1. rhombohedral Bi₂Se₃, Pb_Bi defect: r2SCAN+rVV10 with HSE06 band edges (remark: this method missed its lab check) highest stable charge 0.00 e, lowest stable charge -1 e
2. V_O–H pair near the orthorhombic Hf₀.₅Zr₀.₅O₂(100)/amorphous SiO₂ heterointerface, in orthorhombic Hf₀.₅Zr₀.₅O₂, 3.0 Å from interface 1: HISS (remark: one site in one model; includes a wider rearrangement of the stack; not checked against measurements) binding energy (positive if bound) relative to a free H atom (charge -1 before and after) 2.81 eV, binding energy (positive if bound) relative to a free H atom (Fermi level at the CBM of orthorhombic Hf0.5Zr0.5O2) 2.45 eV
3. cubic Ga₃AlP₄ (space group P4̄3m, #215), Bi_Ga defect, ordered compound, μi set to the pure elements: HSE06 hybrid DFT (remark: not checked against measurements) formation energy with Fermi level in mid gap 3.19 eV, most stable charge with Fermi level in mid gap 0.00 e, formation energy with Fermi level at valence band top (charge +2) 1.49 eV, formation energy with Fermi level at valence band top (charge +1) 2.07 eV, formation energy with Fermi level at valence band top (charge 0) 3.19 eV
4. step Rh(1,5-COD)(Cp)* ⟶ Rh(cyclo[CCHCHCHCH])(1,5-COD)* + H* on the (100) surface of Rh, cod: 1,5-cyclooctadiene: harmonic transition-state theory on rev-vdW-DF2 (remark: this method missed its lab check on barriers; an adsorbate's ring lies on the surface, and has nearly left its metal) log10 of the backward rate constant in s⁻¹ (300 °C, per site at unit coverages) -13.7
5. gas-phase dissociative ionization e⁻ + Co(NH2)(iPr-amd) → Co(iPr-amd)⁺ + NH2 + 2 e⁻, iPr-amd: N,N'-diisopropylacetamidinato: r2SCAN-D4//ωB97X-D3(BJ) (remark: not checked against measurements) thermochemical threshold energy at 0 K 9.35 eV
6. hexagonal La₂O₃ (space group P3̄m1, #164), C_O defect, spin state with total moment 1 μB for defect charge +3 and 2 μB for defect charge +2, metastable form of the defect at charge +3: DD-r2SCAN (remark: one charge is never the lowest (negative U); the host also self-traps holes; from an extrapolated curve; such barriers missed their lab check, and real ones can be far lower) classical capture barrier from the configuration-coordinate curves (hole capture at charge +2) 0.25 eV
7. gas-phase dissociative electron attachment e⁻ + AuMe(PF3) → Au(PF3) + CH3⁻: CCSD(T)//ωB97X-D3(BJ) (remark: not checked against measurements) thermochemical threshold energy at 0 K 3.28 eV
8. alpha-quartz GeO2 (space group P3121), Al on Ge's site next to Y on Ge's site, charge -1, spin 1/2, about C1 symmetry, nucleus: Ge with 4 O at 1.71 to 1.75 Å, 3.58 Å from the atom with the most spin: r2SCAN on HSE06 geometries (remark: the isotropic part lacks core polarization) isotropic ⁷³Ge hyperfine coupling a 2.99 MHz, axial ⁷³Ge hyperfine coupling b (A∥ = a + 2b) 0.04 MHz